| formula | symmetry | functional | remark | formation energy [eV per atom] |
|---|---|---|---|---|
| ordered Hg0.4Zn0.6S0.2Se0.8 | No. 160 | PET-MAD-S 1.6 (machine-learned potential) | - | -0.61 |
| ordered YHf1.5Zr0.5Rh3 | No. 107 | DFT (PBEsol) | - | -0.84 |
| CoNi5Si6 | No. 25 | hybrid DFT (HSE06) | - | -0.45 |
| ordered Hg0.5Zn0.5S0.75Se0.25 | No. 160 | WC | doubtful: it includes the strain energy of another functional's geometry | -0.49 |
| Be4ZnTe5 | No. 119 | DFT (PBEsol) | - | -0.34 |
| MnFe5Cd4 | No. 123 | DFT-LDA | - | 0.32 |
| Ni3Ag2Al | No. 12 | PET-OMat-S (machine-learned potential) | doubtful | -0.04 |
| ordered Hf0.5Zr0.5Sb0.5As0.5 | No. 164 | MS2 | doubtful: it includes the strain energy of another functional's geometry | -0.96 |
| PbSiCl6 | No. 225 | PBEsol+D3 | doubtful: it includes the strain energy of another functional's geometry | -1.02 |
| Ti4AuAl3 | No. 123 | RPA@r2SCAN | - | -0.40 |
| Hf5ZrGa2O2 | Amm2 | r2SCAN+D3(BJ)-ATM | - | -1.42 |
| C2H8Cl2N4Se2Zn | No. 2 | rVV10 | - | -0.38 |